{"formula": "spinel MgV2O4", "sg": "Fd-3m", "xc": "SCAN", "mass density [g/cm³]": 4.27, "measured": "density 4.246 g/cm³ (spinel, X-ray density)"}
{"formula": "Sm2MgSi2", "sg": "P4/mbm", "case": "element: Mg, temperature: 1200, vacancies: 2", "xc": "PET-OMat, by classical dynamics", "remark": "an upper limit", "log₁₀ Dtr of Mg (or upper bound) at 1200 K for a vacancy fraction of 2% on its sublattice (universal-potential MD) [cm²/s]": -7.75}